Calculated properties

When a neutral H interstitial in pyrite-type PdN2 in Pa-3 (48-atom cell) is calculated with r2SCAN+D3(BJ)-ATM, the computed HOMO-LUMO energy gap ΔE$_{HL}$ is 0.000 eV.

We ran r2SCANh on lithium incorporated on the gold sublattice in Zr$_{3}$Au$_{2}$Al in Fd$\bar{3}$m, No. 227 (1 in 8) (remark: doubtful: the moment doesn't fit the electron count, so bands are partly filled on this k-mesh) and found that its computed HOMO-LUMO energy gap ΔE$_{HL}$ is 0.000 eV, its net magnetic moment of the simulation cell (spin only) is 0.750 μ_B and its maximum local spin moment is 0.235 μ_B.

We ran RS-DDH on vanadium incorporated on the zirconium sublattice (site 2 of 2) in Lu$_{4}$Zr$_{3}$O$_{12}$ in P$\bar{1}$, No. 2 (1 in 6) and found that its computed HOMO-LUMO energy gap ΔE$_{HL}$ is 3.750 eV, its net magnetic moment of the simulation cell (spin only) is 1 μ_B and its maximum local spin moment is 0.839 μ_B.

When rhodium incorporated on the tin sublattice in strontium stannate in Imma, No. 74 (25% Rh) is calculated with HSEsol, the computed HOMO-LUMO energy gap ΔE$_{HL}$ is 1.300 eV, the net magnetic moment of the simulation cell (spin only) is 1 μ_B and the maximum local spin moment is 0.631 μ_B.

We ran OFR2 on a neutral interstitial oxygen atom (Oᵢ) in NaSrRhF₆ in P312 (supercell of 27 atoms) and found that its computed HOMO-LUMO energy gap ΔE$_{HL}$ is 0.116 eV.

When hafnium incorporated on the yttrium sublattice in Y$_{6}$MoO$_{12}$ in R$\bar{3}$, No. 148 (1 in 12) is calculated with B1WC, the computed HOMO-LUMO energy gap ΔE$_{HL}$ is 1.695 eV and the net magnetic moment of the simulation cell (spin only) is 1 μ_B.

We ran DFT-HSE06 on carbon incorporated on the germanium sublattice (site 7 of 11) in ordered Sn$_{0.125}$Ge$_{0.6875}$Si$_{0.1875}$ in Pm, No. 6 (1 in 22) and found that its computed HOMO-LUMO energy gap ΔE$_{HL}$ is 0.187 eV.

We ran AM05 on GaAl$_{2}$AsSb$_{2}$ in P3m1, No. 156 and found that its computed HOMO-LUMO energy gap ΔE$_{HL}$ is 0.000 eV.